DFT results

DFT-PBE gives Al3CoSi2Y3 (P-62m) a formation enthalpy of -0.72 eV per atom.
DFT (r2SCAN) gives Th8UP (I4/mmm) a formation enthalpy of -0.08 eV per atom.
DFT-PBE gives BaFe2O4 (I-4) a formation enthalpy of -1.82 eV per atom.
DFT (r2SCAN) predicts that RaTe4Tl2 (P4/nbm) has a formation enthalpy of -0.70 eV per atom.
r2SCAN+rVV10 predicts that I10PtY6 (P-1) has a formation enthalpy of -1.52 eV per atom.
Experiment gives O2Ti (P42/mnm) a formation enthalpy of -944 kJ/mol (rutile, 298 K). r2SCAN+U gives rutile O2Ti a formation enthalpy of -3.29 eV per atom.
DFT-PBE predicts that BO3V (P-1) has a formation enthalpy of -2.27 eV per atom.
r2SCAN+U predicts that HfMnO3 (Pna21) has a formation enthalpy of -3.09 eV per atom.